Simulation summary

| Formula | Symmetry | System | Functional | Phonon-limited TCR at 300 K (r2SCAN, including any SOC correction) [% per K] |
|---|---|---|---|---|
| rhombohedral Sc5OsZn4 | R-3m | spin-orbit: if heavy | Ziman's formula (on r²SCAN's electron-phonon coupling, with PBEsol's spin-orbit correction) | 0.364 |
| Au4In3Pb3 | P3m1 | - | Ziman's formula (on r²SCAN's electron-phonon coupling, with PBEsol's spin-orbit correction) | 0.339 |
| orthorhombic HfTi2N | Cmmm | - | Ziman's formula (on r²SCAN's electron-phonon coupling, with PBEsol's spin-orbit correction) | 0.419 |
| tetragonal CaZr2Ir2 | I4/mmm | spin-orbit: if heavy | Ziman's formula (on r²SCAN's electron-phonon coupling, with PBEsol's spin-orbit correction) | 0.354 |
| HfCu4Be | R3m | - | Ziman's formula (on r²SCAN's electron-phonon coupling, with PBEsol's spin-orbit correction) | 0.386 |
| Ta2NbC2 | C2/c | - | Ziman's formula (on r²SCAN's electron-phonon coupling, with PBEsol's spin-orbit correction) | 0.408 |
| tetragonal ZrCuSn2 | P4/nmm | - | Ziman's formula (on r²SCAN's electron-phonon coupling, with PBEsol's spin-orbit correction) | 0.351 |
| HfSiSe | P4/nmm | - | Ziman's formula (on r²SCAN's electron-phonon coupling, with PBEsol's spin-orbit correction) | 0.395 |
| rhombohedral Sn4As3 | R-3m | - | Ziman's formula (on r²SCAN's electron-phonon coupling, with PBEsol's spin-orbit correction) | 0.349 |
| monoclinic Sc5TeSe5 | C2/m | - | Ziman's formula (on r²SCAN's electron-phonon coupling, with PBEsol's spin-orbit correction) | 0.363 |
| orthorhombic YPtIn4 | Cmcm | - | Ziman's formula (on r²SCAN's electron-phonon coupling, with PBEsol's spin-orbit correction) | 0.343 |
| FeSi-type RhSn | - | - | Ziman's formula (on r²SCAN's electron-phonon coupling, with PBEsol's spin-orbit correction) | 0.355 |
| rhombohedral Pt2S3 | R-3m | - | Ziman's formula (on r²SCAN's electron-phonon coupling, with PBEsol's spin-orbit correction) | 0.369 |
| trigonal Hf2Ti3N4 | P-3m1 | - | Ziman's formula (on r²SCAN's electron-phonon coupling, with PBEsol's spin-orbit correction) | 0.427 |
| hexagonal Ba2PtGe3 | P6/mmm | spin-orbit: if heavy | Ziman's formula (on r²SCAN's electron-phonon coupling, with PBEsol's spin-orbit correction) | 0.350 |
| tetragonal Y3Mg2Os | P4/mmm | spin-orbit: if heavy | Ziman's formula (on r²SCAN's electron-phonon coupling, with PBEsol's spin-orbit correction) | 0.356 |
| LaHfPd6 | Fm-3m | spin-orbit: if heavy | Ziman's formula (on r²SCAN's electron-phonon coupling, with PBEsol's spin-orbit correction) | 0.350 |
| TaRhGa | Pnma | spin-orbit: if heavy | Ziman's formula (on r²SCAN's electron-phonon coupling, with PBEsol's spin-orbit correction) | 0.349 |
| rhombohedral Zr4PbC3 | R-3m | - | Ziman's formula (on r²SCAN's electron-phonon coupling, with PBEsol's spin-orbit correction) | 0.425 |
| rhombohedral Y4SbSe3 | R-3m | spin-orbit: if heavy | Ziman's formula (on r²SCAN's electron-phonon coupling, with PBEsol's spin-orbit correction) | 0.346 |
| TaMo2C2 | R-3m | - | Ziman's formula (on r²SCAN's electron-phonon coupling, with PBEsol's spin-orbit correction) | 0.391 |
| tetragonal LaPt2B2C | I4/mmm | - | Ziman's formula (on r²SCAN's electron-phonon coupling, with PBEsol's spin-orbit correction) | 0.414 |
| hexagonal TaN | P-62m | - | Ziman's formula (on r²SCAN's electron-phonon coupling, with PBEsol's spin-orbit correction) | 0.438 |
| cubic ordered W0.5Mo0.5 | Fd-3m | - | Ziman's formula (on r²SCAN's electron-phonon coupling, with PBEsol's spin-orbit correction) | 0.377 |